Formula & Case & Functional & Remark & Shift of the vacuum level by the adsorbate (relative to the adsorbate-free surface) [eV] \\
\hline
am-SiO2 with a surface OH concentration of 4.1 per nm² & reacted trimethyl(pyrrolidino)silane (turned into C7H18NSi (with H from the slab, with no bond to the surface)), θ = 0.69 nm⁻² & r2SCAN on r2SCAN+rVV10 geometries & one small patch, and a learned potential made the glass; the surface is metastable, as it has a lower form; other products may be lower & -0.94 \\